First-principles data

According to r²SCAN, CdAl4Sb4S (R3m) has an energy of formation of -0.39 eV/atom.
At the r²SCAN level, Nb2SnB (No. 194) shows a volume of 16.4 Å³/atom.
According to r²SCAN, the (11-20) surface of Ti2Cr3Si (P63/mmc) (no spin) has a surface energy of 2.73 J/m2.
At the r²SCAN level, the (111) Zr6PtGa surface (No. 200) (remark: on (111), S next to Zr, H to Ga and Zr) shows an energy of H2S's fragments side by side in r2SCAN of -3.19 eV.
At the r²SCAN level, the (01-12) Ba3ZnNb2O9 surface (No. 164) shows an adsorption energy of H2O on a metal or metalloid ion of -0.89 eV, an adsorption energy of NH3 on a metal or metalloid ion of -0.71 eV and an adsorption energy of H2O on a metal or metalloid ion less that of NH3 of -0.18 eV.
According to RPBE, the (0001) Mg2Ni3P surface (No. 166) (remark: on (0001), nearest to Ni) has a barrier to splitting gaseous N2 in RPBE of 1.70 eV, a barrier to splitting adsorbed N2 in RPBE of 1.83 eV and a transition-state energy for splitting N2 in RPBE of 1.7 eV.
According to r²SCAN, Ni4Cu3 (No. 139) has a density of 9.26 g/cm³, an energy above competing phases of 36 meV/atom, a cohesive energy of 4.29 eV/atom and a states at Fermi level of 0.68 per eV per atom.
At the HSE06 level, ScInTe3 (C2/m) shows a calculated band gap of 0.85 eV.